Calculated properties

When a Ge_N center in β-N₄Si₃ (space group No. 176) (charge 0, spin 1/2, on the N site with 3 Si at a mean 1.73 Å, about C3h symmetry, nucleus: N with 3 Si at 1.71 to 1.74 Å, 3.04 Å from the atom with the most spin, mean of 6 alike) is calculated with HSE06 (remark: this charge is never the stable one), the isotropic hyperfine parameter A_iso of ¹⁴N is 5.51 MHz, the dipolar hyperfine coupling T of ¹⁴N (A∥ = A_iso + 2T) is 0.82 MHz, the ¹⁴N quadrupole coupling constant e²qQ/h is -2.20 MHz, the η_EFG is 0.34, the Voronoi spin population of the atom is 0.017 electrons and the s-orbital spin population in the atom's PAW sphere is 0.002 electrons.

When a V_Ga center in hexagonal GaN (charge -2, spin 1/2, about Cs symmetry, nucleus: N with 3 Ga at 1.92 to 1.93 Å, with the most spin) is calculated with PBEsol on HSE06 geometries, the isotropic hyperfine parameter A_iso of ¹⁴N is 22.3 MHz, the dipolar hyperfine coupling T of ¹⁴N (A∥ = A_iso + 2T) is 26.4 MHz, the ¹⁴N quadrupole coupling constant e²qQ/h is 1.80 MHz and the Voronoi spin population of the atom is 0.583 electrons.